Simulation summary

r2SCAN+rVV10 run on organosilicate glass (SiCOH) with one methyl group to three Si (modelled as Si30C10O55H30), reaction Si-O + NH3 → Si-NH2 + H-O of one molecule with one Si-O bond, at one 1.62 Å bond picked as typical, with the attacked Si bonded to 4 O, and the leaving O to 2 Si at an angle of 137° to the bond (remark: the glass is a bond-switching model) finished: zero-point correction to the energy of the molecule beside the bond before it reacts (relative to the free gas and the empty glass) = 0.07 eV, zero-point correction to the transition-state energy (relative to the free gas and the empty glass) = 0.01 eV, zero-point correction to the reaction energy (from the free gas and the empty glass) = 0.09 eV
B2GP-PLYP-D3(BJ)//ωB97X-D3(BJ) run on gas-phase DEA channel MoCl5(OH) + e⁻ → MoCl5⁻ + OH (remark: not checked against measurements) finished: thermochemical threshold energy at 0 K = -1.80 eV
harmonic transition-state theory on RPBE//rev-vdW-DF2 run on O-transfer step from adsorbed COOH to the Ru(0001) surface, COOH* → COH* + O* finished: log10 of the forward rate constant in s⁻¹ (200 °C) = -0.3, log10 of the forward rate constant in s⁻¹ (300 °C) = 2.0, log10 of the forward rate constant in s⁻¹ (400 °C) = 3.6, log10 of the backward rate constant in s⁻¹ (300 °C, per site at unit coverages) = -3.7
DD-RSH-CAM run on InAl7N8 (Cm), P on Al's site, an ordered alloy, on the 2a site with 4 N neighbours at a mean 1.91 Å (remark: a further charge may be stable) finished: highest stable charge = 2 e, lowest stable charge = 0.00 e
HSE06 on r2SCAN geometries run on gallium zinc oxide (amorphous, 1 Ga per 5 Zn), O atom (neighbours Ga at 1.87 Å (which has 3 O), Zn at 2.00 Å (4 O), Zn at 2.04 Å (4 O), Zn at 2.36 Å (4 O); 2.7 Å from the defect) at an O vacancy holding one H (charge 0; as H on metal; the missing O was bonded to 1 Ga and 2 Zn; nearest metals Zn at 1.8 Å, Zn at 2.1 Å, Zn at 2.7 Å, Zn at 2.8 Å and Ga at 2.8 Å) (remark: not checked against measurements; a learned potential made the glass; the structure isn't a minimum in HSE06; this form is never the stable one in HSE06) finished: isotropic ¹⁷O hyperfine coupling = -85.0 MHz, principal ¹⁷O hyperfine value (smallest in size) = -62.0 MHz, principal ¹⁷O hyperfine value (middle in size) = -63.0 MHz, principal ¹⁷O hyperfine value (largest in size) = -131 MHz
HSE06-D3(BJ)//r2SCAN+rVV10 run on LiF(100) surface, reaction Li(CH3)* → Li vacancy + Li(CH3)(g) at a top Li atom (originally bonded to 5 F), periodic surface cell, 1.18 nm² in area (remark: not checked against measurements) finished: desorption energy of the etch product = 3.33 eV
optB88-vdW//rev-vdW-DF2 run on the reaction SiH3Cl* → SiH3* + Cl* on Mo/Si-terminated tetragonal MoSi2(110) (remark: not checked against measurements) finished: reaction energy (each species adsorbed separately) = -0.15 eV
LAK on r2SCAN geometries run on amorphous InGaZnO_x (In/Ga/Zn molar ratio 1/3/2), O atom (bonded to 2 Ga and 1 Zn; 3.71 Å from the defect) at interstitial H (charge -1; as a hydroxyl; nearest metals Ga at 2.4 Å, Zn at 2.6 Å, In at 3.0 Å, Ga at 3.1 Å and Zn at 3.3 Å) (remark: such values missed their lab check; a learned potential made the glass; metals trap two of the electrons, and in HSE06 such forms are almost never as stable as charge +1; includes a lasting rearrangement of the glass) finished: quadrupole coupling C_Q of ¹⁷O = 4.15 MHz
scalar-relativistic Hartree-Fock run on Ne + Ru system (two neutral atoms in free space), lowest-energy electronic solution found, vs. two non-interacting atoms (remark: not checked against measurements) finished: interaction energy (0.2 Å apart) = 8291.9 eV, interaction energy (0.25 Å apart) = 5129.1 eV, interaction energy (0.3 Å apart) = 3339.0 eV, interaction energy (0.35 Å apart) = 2285.5 eV, interaction energy (0.4 Å apart) = 1633.1 eV, interaction energy (0.45 Å apart) = 1198.3 eV
HSE06 on r2SCAN geometries run on amorphous InGaZnO_x (In/Ga/Zn molar ratio 4/1/1), O atom (bonded to 4 In at 2.07 to 2.38 Å), pristine, quenched model 4 (remark: such values missed their lab check; a learned potential made the glass) finished: quadrupole coupling C_Q of ¹⁷O = -3.07 MHz
optB88-vdW//rev-vdW-DF2 run on dissociation of cyclo[CH(SiH3)CHCHCHCH]* into cyclo[CH(SiH2)CHCHCHCH]* and H* on the Si-terminated IrSi(011) surface (axes b < a < c) (remark: the same calculation in rev-vdW-DF2 missed its lab check; it probably has a faster way to split; DFT didn't follow the whole path) finished: activation barrier from the adsorbed reactant = 0.76 eV, energy of the transition state relative to the gas-phase reactant = -0.81 eV
r2SCAN+rVV10//rev-vdW-DF2 run on the reaction Ti(CH3)(NH2)Cl3* → Ti(CH3)Cl3* + NH2* on N/Ti-terminated TiN(100) (remark: the same calculation in rev-vdW-DF2 missed its lab check) finished: activation barrier from the adsorbed reactant = 1.23 eV
DFT (PBEsol) run on rutile TiO2 with 2 La for Ti and 1 O vacancy in 8 formula units, lowest arrangement found, (101) film clamped to the lattice of MoO2, space group P1, the ideal rutile cell's axes, single domain at 0 K and fixed strain (remark: the same calculation in r2SCAN+rVV10 missed its lab check; the rutile cell is probably only metastable; the rutile cell is partly reconstructed; for one orientation of the dopants; undoped rutile TiO2 comes out much too soft) finished: lowest principal static permittivity = 16.1, middle principal static permittivity = 24.0, highest principal static permittivity = 32.6
r2SCAN-D4//ωB97X-D3(BJ) run on gaseous Ni(acac)⁺, triplet, cation of: (acetylacetonato)nickel (remark: the singlet is spin-contaminated, so the true gap may differ much) finished: electronic energy of the singlet relative to the triplet = 0.04 eV
transition-state theory on HSE06-D3(BJ)//r2SCAN+rVV10 run on a-Si3N4 surface bearing 4.3 NH2 groups and 4.3 NH groups per nm², reaction [C5H9O2]* + MoCl5 → Cl* + [C5H9O2]MoCl4 at a full inhibitor layer of pivalic acid (bound by tBuCOOH + NH2* → C5H9O2* + NH3; 3.4 per nm²), cell footprint 1.16 nm², gas pressure set to 10 Pa (remark: not checked against measurements; from a constrained structure, not a true saddle; its edge-sharing tetrahedra may be unusually reactive; its electronic state is in doubt; one patch of a glass that a learned potential made; the final products' energy is unknown; the slab has a lower form; with estimated vibrations) finished: log10 of the net rate per site in s⁻¹, ignoring competing reactions (250 °C) = -51.8, log10 of the net rate per site in s⁻¹, ignoring competing reactions (400 °C) = -40.8, log10 of the net rate per site in s⁻¹, ignoring competing reactions (550 °C) = -33.7
CCSD(T)//ωB97X-D3(BJ) run on gas-phase dissociative electron attachment e⁻ + nOctSH → CH2CH2CH2CH2CH2CH2SH + C2H5⁻, parent molecule: 1-octanethiol (remark: not checked against measurements) finished: thermochemical threshold energy at 0 K = 3.97 eV